We ran PBEsol on a neutral V_Al center (next to 2 As and 2 Sb) in Al2 As1 In2 Sb3 (#1) (32-atom cell, chemical potentials of the pure elements) and found that its formation energy is 2.57 eV.

We ran r2SCAN on a neutral V_Ti center in Ge2 Nb1 Ti2 (#127) (40-atom cell, chemical potentials of the pure elements) and found that its formation energy is 3.23 eV.

When a neutral Ti vacancy in TiPdZn2 (F-43m) (32-atom cell, from the pure elements) is calculated with HSE06 (remark: doubtful: it includes the strain energy of another functional's geometry), the formation energy is 0.77 eV.

When a neutral V_In center (site 1 of 3) in ordered In0.6Ga0.4N (#8) (30-atom cell, chemical potentials of the pure elements) is calculated with PBEsol, the formation energy is 6.48 eV.

When a neutral V_Cd center (site 2 of 2) in Cd2 Hg1 Te5 Zn2 (#8) (30-atom cell, chemical potentials of the pure elements) is calculated with LAK (remark: doubtful: it includes the strain energy of another functional's geometry), the formation energy is 2.06 eV.

When a neutral H_i center in Ag5 Mg1 Sr1 (#119) (28-atom cell, chemical potentials of the pure elements) is calculated with PBEsol, the formation energy is 0.07 eV.

When a neutral H_i center in Ba4 Li1 O12 Ta3 (#229) (40-atom cell, chemical potentials of the pure elements) is calculated with PBEsol, the formation energy is 0.91 eV.

When a neutral H_i center in Ca1 F8 Hf1 Li2 (#82) (24-atom cell, chemical potentials of the pure elements) is calculated with MS1 (remark: doubtful: it includes the strain energy of another functional's geometry), the formation energy is 2.83 eV.

We ran MACE-MPA-0 (machine-learned potential) on a neutral V_Co center (next to 4 Ni and 8 Pt) in Co3 Ni1 Pt4 (#139) (32-atom cell, chemical potentials of the pure elements) and found that its formation energy is 1.01 eV.

When a neutral Ni_i center in Mg11 Ni1 Sr1 (#2) (26-atom cell, chemical potentials of the pure elements) is calculated with r2SCAN, the formation energy is 0.17 eV.

When a neutral Pt vacancy (8-fold site) in MgTi2Pt2CuZn2 (P-4m2) (32-atom cell, from the pure elements) is calculated with WC (remark: doubtful: it includes the strain energy of another functional's geometry), the formation energy is 3.77 eV.

When a neutral Y-on-Pt antisite in Y2PtAg (P4/mmm) (32-atom cell, from the pure elements) is calculated with r²SCAN+SOC (remark: doubtful: it includes the strain energy of another functional's geometry), the formation energy is 3.44 eV.

We ran MS-PBEl on a neutral V_S center in La1 S1 Se1 Y1 (#160) (28-atom cell, chemical potentials of the pure elements) (remark: doubtful: it includes the strain energy of another functional's geometry) and found that its formation energy is 4.55 eV.

When a neutral V_Zr center in Nb4 Ta3 Zr1 (#123) (32-atom cell, chemical potentials of the pure elements) is calculated with rev-vdW-DF2 (remark: doubtful: it includes the strain energy of another functional's geometry), the formation energy is 2.08 eV.

When a neutral Rh_Ge center in Al4 Ge2 Mg2 Rh1 (#12) (36-atom cell, chemical potentials of the pure elements) is calculated with mBEEF (remark: doubtful: it includes the strain energy of another functional's geometry), the formation energy is -1.97 eV.

When a neutral O_i center in Al2 As4 Ba2 Mg1 (#12) (36-atom cell, chemical potentials of the pure elements) is calculated with SevenNet-0 (machine-learned potential), the formation energy is -2.49 eV.

We ran LDA on a neutral Te vacancy (8-fold site) in Ni6AlTe2 (Cm) (36-atom cell, from the pure elements) (remark: doubtful: it includes the strain energy of another functional's geometry) and found that its formation energy is 2.70 eV.

When a neutral S vacancy (site 5 of 6) in Zn4S3Se (Cm) (32-atom cell, from the pure elements) is calculated with r2SCAN, the formation energy is 4.13 eV.

When a neutral V_S center (site 3 of 3) in Mo1 S3 Se5 W3 (#156) (36-atom cell, chemical potentials of the pure elements) is calculated with rev-vdW-DF2, the formation energy is 3.67 eV.

When a neutral Zr_Hf center in Hf3 Ir1 Sb2 Zr3 (#157) (27-atom cell, chemical potentials of the pure elements) is calculated with r2SCAN, the formation energy is -0.06 eV.

We ran HSE06 on a neutral Co vacancy in Ta2CoAl3 (P63/mmc) (36-atom cell, from the pure elements) (remark: doubtful: it includes the strain energy of another functional's geometry) and found that its formation energy is 1.63 eV.

We ran PBEsol on a neutral Sb_As center (site 1 of 2) in As2 Ga6 P3 Sb1 (#6) (24-atom cell, chemical potentials of the pure elements) and found that its formation energy is 0.58 eV.

We ran r2SCAN on a neutral Ir_Cu center in Al3 Cu2 Ir1 (#123) (24-atom cell, chemical potentials of the pure elements) and found that its formation energy is -1.99 eV.

We ran r2SCAN on a neutral Co-on-Hf antisite in Hf2Co6B (P4/mmm) (36-atom cell, from the pure elements) (remark: doubtful) and found that its formation energy is 2.04 eV.

When a neutral V_Mo center (site 1 of 2) in Mo2 Se5 Ta2 Te3 (#1) (24-atom cell, chemical potentials of the pure elements) is calculated with TM (remark: doubtful: it includes the strain energy of another functional's geometry), the formation energy is 3.86 eV.

When a neutral Al interstitial in Sr3NiAl3Ge2 (P31m) (27-atom cell, from the pure elements) is calculated with rev-vdW-DF2, the formation energy is 0.18 eV.

When a neutral Se_i center in Pb7 S5 Se1 Te1 (#44) (28-atom cell, chemical potentials of the pure elements) is calculated with SCAN+rVV10 (remark: doubtful: it includes the strain energy of another functional's geometry), the formation energy is 0.86 eV.

We ran PET-OMAD-S (machine-learned potential) on a neutral In-on-Ga antisite (site 3 of 3) in InGaAsSb (Pmm2) (24-atom cell, from the pure elements) and found that its formation energy is 0.14 eV.

We ran SOGGA on a neutral v_W center (site 1 of 3) in C1 N3 V1 W3 (#156) (32-atom cell, chemical potentials of the pure elements) (remark: doubtful: it includes the strain energy of another functional's geometry) and found that its formation energy is 2.94 eV.

We ran HSE06 on a neutral P-on-Al antisite (site 5 of 6) in GaAl6PAs6 (R3m) (42-atom cell, from the pure elements) (remark: doubtful: it includes the strain energy of another functional's geometry) and found that its formation energy is 3.31 eV.

We ran PET-OMAD-S (machine-learned potential) on a neutral V_Zn center (site 3 of 3) in Ca2 Ga3 In1 Zn4 (#115) (30-atom cell, chemical potentials of the pure elements) and found that its formation energy is 0.68 eV.

We ran r²SCAN+D3(BJ) on a neutral Au_Mg center in Au1 F5 Mg1 (#2) (28-atom cell, chemical potentials of the pure elements) and found that its formation energy is 9.17 eV.